Ar4CsKTe (P-6m2, hexagonal) by r2SCAN meta-GGA => energy of formation -0.4 eV per atom
NiSnSb2 (Immm, orthorhombic) by r2SCAN meta-GGA => energy of formation -0.1 eV per atom
TlBaO2Br (C2/m, monoclinic) by HSE06 hybrid DFT => energy of formation -1.6 eV per atom
Rb2CuScF6 (Fm-3m) by r2SCAN+rVV10 => energy of formation -3.2 eV per atom
Ru2FeAl (Fm-3m, cubic) by r2SCAN+rVV10 => energy of formation -0.4 eV per atom
Cs2Na2TiTe4 (P42/mcm) by r2SCAN meta-GGA => energy of formation -1.1 eV per atom
barium fluoride chloride (F-43m, cubic) by r2SCAN0 => energy of formation -3.4 eV per atom
CuBe3 (P3m1, trigonal) by DFT (PBE) => energy of formation -0.1 eV per atom
TbCrO4 (P21/c) by r2SCAN+U => energy of formation -2.8 eV per atom
SrGe2S5 (C2, monoclinic) by r2SCAN meta-GGA => energy of formation -0.9 eV per atom
Te7SCl2 (P1) by r2SCAN+D4 => energy of formation -0.1 eV per atom
MgNiS4 (P21/c) by r2SCAN meta-GGA => energy of formation -0.7 eV per atom
BaPt5Pb3 (Cmcm, orthorhombic) by r2SCAN meta-GGA => energy of formation -0.4 eV per atom
CoFe3O6 (P-1, triclinic) by HSE06 hybrid DFT => energy of formation -1.6 eV per atom
La3Al4B12 (I4/mmm, tetragonal) by DFT (PBE) => energy of formation -0.5 eV per atom
gallium(III) iodate (P63, hexagonal) by r2SCAN meta-GGA => energy of formation -0.6 eV per atom
LuNiB2 (Pnma, orthorhombic) by DFT (PBE) => energy of formation -0.5 eV per atom
W2IrC (P-6m2, hexagonal) by DFT (PBE) => energy of formation -0.2 eV per atom
Na2Mn2MoN4 (I-42m) by r2SCAN meta-GGA => energy of formation -0.4 eV per atom
Ca12Mg2Cu5 (Imm2, orthorhombic) by r2SCAN meta-GGA => energy of formation 0.0 eV per atom
InHfSe3 (P-3m1, trigonal) by r2SCAN+rVV10 => energy of formation -1.2 eV per atom
RbKO (P-62m, hexagonal) by r2SCAN meta-GGA => energy of formation -1.1 eV per atom
AgBiOS (P4/nmm, tetragonal) by HSE06+D3 => energy of formation -0.7 eV per atom
LuInN2 (I41/amd, tetragonal) by HSEsol => energy of formation -0.9 eV per atom